First-principles data

With r²SCAN, we obtain for a Nb atom occupying a Zr lattice site next to H in an interstitial position in monoclinic zirconium dioxide in No. 14 (charge 0, C1 symmetry, atom: the defect's H, with 1 Nb, 2 O and 1 Zr as neighbours) a largest principal self-force constant with all other atoms frozen of 13.2 eV/Å², an on-site force constant along the intermediate principal axis (all other atoms fixed) of 5.26 eV/Å², a lowest eigenvalue of the single-atom Hessian (all other atoms frozen) of 3.33 eV/Å² and a harmonic zero-point energy difference (H minus D) of 72 meV.
With optB88-vdW//r²SCAN+rVV10, we obtain for the reaction [C6H4N3]* + MoCl5 → Cl* + [C6H4N3]MoCl4* at a full inhibitor layer of benzotriazole (bound by benzotriazole → C6H4N3* + ½ H2; 5.0 per nm²) on clean TiN(100) (cell footprint 1.78 nm²) (remark: not checked against measurements; a structure isn't fully relaxed; from a constrained structure, not a true saddle) a TS energy relative to separated reactants of 5.45 eV.